First-principles data

At the DFT-r2SCAN level, the (001) FeSi-type PtAl surface (7.3 Å thick) shows a density of states within about 0.2 eV of the Fermi energy of 0.325 states/eV per atom.
At the HSE06@PBE level, F substituting for O (site 1 of 3) in Te2GeO6 (space group P21/c) (8.33% F) shows a computed largest energy gap near the Fermi level of 1.981 eV, a computed electronic gap between occupied and empty levels of 1.738 eV, a total magnetic moment per cell of 1 μB and a maximum spin magnetic moment on a single atom of 0.374 μB.
According to DFT-HSE06, a sheet of MgGe3O4 (remark: doubtful) has an ionization energy of 5.97 eV.
At the HSE06@PBE level, the (100) monoclinic AlGaO3 surface (11.5 Å thick) shows an ionization energy of 8.08 eV.